At the optB88-vdW//rev-vdW-DF2 level, the reaction Ir(C2H4)2(Cp)* + O* → Ir(cyclo[CCHCHCHCH])(C2H4)2* + OH* on Ir(211) (remark: the same calculation in rev-vdW-DF2 missed its lab check; an adsorbate's ring lies on the surface, and has nearly left its metal; the barrier may be too low, as DFT didn't follow the whole path; the barrier may be far too high, as the path may not begin at the reactant's lowest pose) shows an activation barrier from the separately adsorbed reactants of 2.05 eV.

At the optB88-vdW//rev-vdW-DF2 level, the reaction NH* + O* → OH* + N* on Rh(100) (remark: the same calculation in rev-vdW-DF2 missed its lab check) shows an activation barrier from the separately adsorbed reactants of 1.07 eV.

At the rev-vdW-DF2 level, the reaction Ru(CO)5* + O* → Ru(CO)4* + CO2* on Ru(0001) precovered with 10.1 O per nm² (1.59 nm² cell) (remark: this method missed its lab check on clean surfaces' barriers; an adsorbed state may be short-lived; the path may rise further; only an estimate, as no saddle converged) shows an activation barrier from the separately adsorbed reactants of 1.89 eV.

According to optB88-vdW//rev-vdW-DF2, the reaction Mo(PhEt)2* + O* → Mo(PhEt)* + cyclo[C(CH2CH3)CHCH(O)CHCHCH]* on Mo(111) (PhEt: ethylbenzene) (remark: the same calculation in rev-vdW-DF2 missed its lab check; an adsorbate's ring lies on the surface, and has nearly left its metal; the barrier may be far too high, as the path may not begin at the reactant's lowest pose; only an estimate, as no saddle converged) has an activation barrier from the separately adsorbed reactants of 0.56 eV.